Task: estimate the r2SCAN meta-GGA result for the (11-20) face of Pb3ZnCa5 in P63/mcm (9.4 Å film).
Answer: density of states within about 0.2 eV of the Fermi level 0.661 states/eV per atom

Q: What does GGA-PBEsol give for the (100) surface of Hf2Nb3C2N3 in C2/m (18.4 Å film)?
A: The density of states within about 0.2 eV of the Fermi level is 0.434 states/eV per atom.

Q: What does HSEsol give for the (11-20) face of NbHf2TiC4 in R3m (4.8 Å film)?
A: The density of states within about 0.2 eV of the Fermi level is 0.303 states/eV per atom.

Q: What does HSE06 hybrid DFT give for WNbTa2C4 in P4mm?
A: The density of states within about 0.2 eV of the Fermi level is 0.293 states/eV per atom.

Q: What does GAM give for the (001) face of IrLaGe2 in Cmcm (8.7 Å film)?
A: The density of states within about 0.2 eV of the Fermi level is 0.692 states/eV per atom.

Task: estimate the HSE06 hybrid DFT result for a (001) slab of Ta2TiGe6 (about 14 Å thick ({0001} on the underlying hexagonal axes), with Nb for the outermost Ta).
Answer: density of states within about 0.2 eV of the Fermi level 0.540 states/eV per atom

Q: What does r2SCAN meta-GGA give for the (100) face of TcCs2Br4I2 in I4/mmm (11.7 Å film)?
A: The density of states within about 0.2 eV of the Fermi level is 1.576 states/eV per atom.

Task: estimate the HSE12s result for Hf4MgN5 in I4/m.
Answer: density of states within about 0.2 eV of the Fermi level 0.178 states/eV per atom